Calculations on FeSc(BO3)2 (R-3) with GGA-PBE yield a mass per unit volume of 3.71 g/cc, a formation energy ΔE_cp relative to the most competing phases of 41 meV per atom and an energy of cohesion of 6.40 eV/atom.
Calculations on orthorhombic TiNF (Pmmn) with r2SCAN+rVV10 yield a mass per unit volume of 3.94 g/cc, a formation energy ΔE_cp relative to the most competing phases of 58 meV per atom and an energy of cohesion of 6.05 eV/atom.
With r2SCAN+rVV10, we obtain for ErCu2ScTe4 (P2/m) a V/N of 26.6 Å^3/atom.
Calculations on orthorhombic NiLaSrO4 (Cmcm) with r²SCAN yield a heat of formation of -2.65 eV/atom.
With r2SCAN+rVV10, we obtain for Y6Ni3Zn (R-3) (no spin) a heat of formation of -0.21 eV/atom.
With r²SCAN, we obtain for orthorhombic FeLi3N2 (Ibam) a computed direct gap E_g^dir of 1.81 eV.
With r²SCAN, we obtain for tetragonal HgNaF4 (I-4m2) a heat of formation of -1.75 eV/atom.
Calculations on orthorhombic IrSe2Br (Pnma) with HSE yield a computed direct gap E_g^dir of 0.72 eV.
With GGA-PBE, we obtain for hexagonal InPdSc (P-62m) a heat of formation of -0.74 eV/atom.
Calculations on CaGdAlO4 (I4mm) with r²SCAN yield a maximum on-site magnetic moment of 6.85 μB, a net magnetization of 0.00 T and an E(lowest non-FM order) − E(FM) of -1 meV per magnetic atom.
With r2SCAN+U with independent particles and HSE06's gap, we obtain for triclinic Mn2Na3O5 (P-1) (gap: HSE06, wavelength: 589, thickness: 500) a high-frequency dielectric constant ε_∞ in the independent-particle approximation of 4.63.
Calculations on Rb2NaGdCl6 (P21/c) with r2SCAN+rVV10 (remark: the magnetic order is undecided) yield a maximum on-site magnetic moment of 6.94 μB, a net magnetization of 0.28 T and an E(lowest non-FM order) − E(FM) of 0.0 meV per magnetic atom.